DFT results

C₄H₆O₂S₂ in No. 2 (at p = 3 GPa) was studied in rev-vdW-DF2, where its theoretical band gap equals 2.3 eV.
Within r²SCAN, VMoPd₈ in No. 83 (lattice parameters set to VMoNi₈ values) is found to have a density of states within about 0.2 eV of the Fermi level of 0.635 states/eV per atom, a shear modulus (Hill average) of 215.9 GPa, a Young's modulus (Hill average) of 589.6 GPa, an elastic constant C11 of 966.0 GPa, an elastic constant C12 of 560.1 GPa and an elastic constant C13 of 657.5 GPa.
Within r²SCAN, a two-dimensional structure of PbFI (uniaxial ΔL/L0 = +2% along the in-plane direction orthogonal to a shortest lattice vector) (remark: without LO-TO splitting) is found to have a highest zone-center phonon of 329 cm⁻¹.
Y₅ScPt₃Pd₃ in No. 44 was studied in MACE-MPA-0 (machine-learned potential), where its lowest optical phonon at the zone centre (negative if imaginary) equals 35.85 cm⁻¹.